Computed values

| Formula | Space group | Method | Result |
|---|---|---|---|
| monoclinic Ba<sub>2</sub>GaO<sub>3</sub> | #4 | the learned potential PET-MAD, at its own relaxed structure and not DFT's | MLIP-relaxed volume 19.08 Å³/atom; MLIP formation energy (MLIP-relaxed structures) -2.495 eV atom⁻¹; MLIP energy above competing phases (MLIP-relaxed structures) 77 meV atom⁻¹ |
| orthorhombic TiCoB<sub>4</sub> | #55 | DFT (r2SCAN) | shear elastic modulus 169 GPa; elastic modulus 418 GPa |
| triclinic Ga<sub>2</sub>O<sub>2</sub>(SeO<sub>3</sub>) | #2 | r2SCAN+rVV10 | cell volume per atom 12.0 Å³/atom |
| rhombohedral Y<sub>2</sub>Fe<sub>3</sub>Ru | #166 | DFT (PBEsol) | volumetric mass density 7.84 g/cm3; formation energy ΔE<sub>cp</sub> relative to the most competing phases 19 meV atom⁻¹; D(E<sub>F</sub>) 0.76 per eV per atom |